Calculated properties

[SCAN] Ca₃Mg₄La (#123): density of states within about 0.4 eV of the Fermi level = 0.901 states/eV per atom
[r2SCAN] Mg₂CdSe₃(010) surface (#9), 6.3 Å film: ionization potential = 6.19 eV
[PET-OMat-S (machine-learned potential)] Co₂AuCuSn₄(112̄0) surface (#164), 10.1 Å film: surface energy = 0.98 J/m2
[HSE06] ordered LaAl₀.₅Ga₀.₅O₃ (#14): shear modulus (Hill average) = 84.39 GPa, Young's modulus (Hill average) = 220.3 GPa, highest zone-centre vibration of the computed cell = 750.3 cm⁻¹, energy of mixing from LaGaO3 and LaAlO3 in the Pnma structure = 5.222 meV/atom, Poisson's ratio (Hill average) = 0.305, longitudinal speed of sound in a polycrystal = 6.597 km/s
[PBEsol] MgPb₆S₇ (#2), neutral S monovacancy (VS) (site 2 of 4), 28-atom cell: computed widest gap near the Fermi level = 0.310 eV, computed gap between filled and empty levels = 0.310 eV
[HSE06] TiMoSi(001) surface (#62), 12.0 Å film: work function = 4.44 eV
[WC] CsHBr₂ (#140) (remark: doubtful): hole mass (harmonic mean over directions) = 1.097 m_e
[LDA] V₄AgS₈ (#119) (remark: doubtful: it includes the strain energy of another functional's geometry): formation energy = -0.97 eV/atom
[HSE06] FeCoPt4Ni2 (I4/mmm): density of states within about 0.2 eV of the Fermi level = 0.383 states/eV per atom, spin polarisation near the Fermi level = -48.00 %, largest spin moment on one atom = 3.604 μB
[HSE06] magnesium aluminate spinel (#227), Cu substituting for Mg (CuMg), 12.5% Cu: net spin moment of the cell = 1 μB, largest spin moment on one atom = 0.826 μB
[PBEsol] CsK2At3 (P-3m1): electron effective mass = 0.26 m_e
[PBEsol] ZrFe₆P₄ (#187), neutral Fe monovacancy (VFe) (12-fold site), 33-atom cell: density of states within about 0.4 eV of the Fermi level = 0.793 states/eV per atom
[LDA] SrAu₂Ga₂ (#67): density of states within about 0.4 eV of the Fermi level = 0.436 states/eV per atom
[SOGGA] Ag₂SnSbTe₄ (#10): density of states within about 0.4 eV of the Fermi level = 0.332 states/eV per atom
[rVV10] LaAuSTe (R-3m), sheet, 1 layer: mean distance to the nearest neighbour = 2.808 Å, height between the outermost atoms = 8.884 Å, lattice constant a = 4.710 Å
[PET-OMAD-S+D3(BJ) (machine-learned potential)] Li₂PdI₆ (#162): lowest optical phonon at the zone centre (negative if imaginary) = 25.78 cm⁻¹
[BLYP] ordered Li₃As₀.₅Sb₀.₅ (#187): hole mass (harmonic mean over directions) = 0.433 m_e
[LDA] MgCd₂Se₃(100) surface (#12), 11.8 Å film: electron affinity = 4.61 eV
[r2SCAN+rVV10] GeAs₂Te₄ (#166), Rh substituting for Te (RhTe) (3-fold site), 1 in 16 (remark: doubtful): substitution energy = -0.18 eV
[PBEsol] MgAg2TiSe4 (I-4), (100) surface, 14.8 Å film: ionization potential = 6.00 eV
[HSE06] InSnSb (R3m), (11-20) surface, 6.3 Å film: density of states within about 0.2 eV of the Fermi level = 0.123 states/eV per atom
[HSE06] Mg₃Y₃PtCuZn (#143), neutral Mg monovacancy (VMg), 27-atom cell, from the pure elements (remark: doubtful: it includes the strain energy of another functional's geometry): formation energy = 1.58 eV
[PBEsol] Ac₄CoCl₅ (#12), neutral Ac monovacancy (VAc) (6-fold site), 30-atom cell: density of states within about 0.4 eV of the Fermi level = 0.453 states/eV per atom
[r2SCAN] La₂Pt₄Ga₃Si (#21), neutral Ga monovacancy (VGa) (5-fold site), 30-atom cell: mean outward shift of the defect site's first shell of neighbours = -0.070 Å, largest shift of a host atom = 0.229 Å